Simulation summary

Crystal; Space group; Case; Functional; Remark; Result
Li3VOF5; P1; neutral missing Li atom (Va_Li) (site 1 of 3), 30-atom cell, from the pure elements; MS-B86bl; doubtful: it includes the strain energy of another functional's geometry; formation enthalpy 3.86 eV
NaSr3RuO6; R-3c; neutral Cu at an interstitial site (Cu_i), 44-atom cell; CAM-B3LYP; "not the ground state; doubtful"; calculated widest band gap in the vicinity of the Fermi level 3.494 eV
CuZnAs; P63mc; -; DFT-PBEsol; -; "density of states within about 0.4 eV of the Fermi energy 0.118 states/eV per atom; Voigt–Reuss–Hill shear modulus 28.47 GPa; aggregate Young's modulus Y (VRH) 76.51 GPa; elastic tensor component C11 163.6 GPa; elastic tensor component C12 89.12 GPa; elastic tensor component C13 43.20 GPa"
BaPdSn3; -; thin (100)-oriented layer, about 10 Å thick, with Ni for the outermost Pd; DFT (r2SCAN); doubtful; density of states within about 0.2 eV of the Fermi energy 0.501 states/eV per atom
ordered In0.5Ga0.5Te0.5S0.5; Pm; -; rev-vdW-DF2; doubtful: the gap is so narrow that the bands may be inverted; conduction-band effective mass 0.16 mₑ
YB(100); Cmcm; 8.8 Å film; HISS; -; calculated band-gap energy 0.00 eV
VMo4(0001); R-3m; 17.9 Å film; vdW-DF-cx; -; work function φ 3.55 eV
Ti6CuAl; P-6m2; neutral Ti interstitial (Ti_i), 24-atom cell, from the pure elements; DFT-PBEsol; -; formation enthalpy 2.07 eV
SnTeO5; C2/c; -; hybrid DFT (HSE06); -; median optical transition energy E_med 10.03 eV
LiAl5S4Se4; P-42m; -; hybrid DFT (HSE06); -; volume per atom 22.8 A^3/atom
SrPdNiZn; R3m; -; DFT-PBEsol; -; "density of states within about 0.2 eV of the Fermi energy 0.443 states/eV per atom; average Fermi velocity 5.640 10⁵ m/s; Voigt–Reuss–Hill shear modulus 29.95 GPa; aggregate Young's modulus Y (VRH) 77.21 GPa; elastic tensor component C11 145.8 GPa; elastic tensor component C12 47.98 GPa"
Ta2RuAl3(10-10); P63/mmc; 8.8 Å film; DFT-PBEsol; -; calculated band-gap energy 0.00 eV